* monoclinic Au3Bi3Te5Se in Cm, #8, keeping the In3Bi3Te5Se lattice: HISS computed energy gap 1.3 eV